Calculated properties

[r2SCAN ΔSCF on r2SCAN+rVV10 geometries] pristine β-Si3N4(0001), Si atom (in Cl4Si2; bonded to 3 Cl and Si, and to N of the surface) of reacted Si2Cl6 (split into Cl4Si2 (on N and Si) and 2 × Cl (on Si)), surface coverage 0.67 nm⁻² (remark: not checked against measurements; the surface is metastable, as it has a lower form; other products may be lower): Si 2p3/2 core-electron binding energy shift (ΔCEBE) relative to Si bound to 3 Cl and Si in an isolated Si2Cl6 molecule = -0.73 eV, Si 2p3/2 chemical shift in the initial-state approximation, referenced to silicon bonded to 3 Cl and one Si in the free Si2Cl6 molecule = 0.64 eV, ΔBE_final-state(Si 2p3/2) vs. Si bonded to 3 Cl and Si in Si2Cl6(g) = -1.37 eV
[r2SCAN ΔSCF on r2SCAN+rVV10 geometries] Si(100)-(2×1), with one NH2 and one H on each dimer, and every NH2 on the same side of the row, Si atom (bonded to 4 Cl, and to N of the surface) of intact adsorbed SiCl4, coverage 0.85 per nm² (remark: not checked against measurements; less sure, as electrons probably drifted into a level that the hole pulls down): ΔE_B(Si 2p3/2) relative to Si bound to 4 Cl in SiCl4(g) = -2.65 eV, final-state term of ΔBE(Si 2p3/2) vs. gas-phase SiCl4 (reference Si bonded to 4 Cl) = -1.73 eV
[HSE06 ΔSCF on r2SCAN+rVV10 geometries] bare anatase TiO2(101), Si atom (bonded to 2 H and 2 Cl) of intact adsorbed SiH2Cl2, coverage 0.86 per nm² (remark: not checked against measurements; at best metastable, as a reacted form is lower): Si 2p3/2 CLS (reference: Si bonded to 2 H and 2 Cl in SiH2Cl2 gas) = -0.42 eV
[PBEsol ΔSCF on r2SCAN+rVV10 geometries] amorphous HfO2 with 6.7 F per nm², Si atom (bonded to 4 F, and to O of the surface) of intact adsorbed SiF4, coverage 0.84 per nm² (remark: not checked against measurements; one small patch, and a learned potential made the glass; the surface is metastable, as it has a lower form; a bond of the surface opens): ΔE_B(Si 2p3/2) relative to Si bound to 4 F in SiF4(g) = -2.44 eV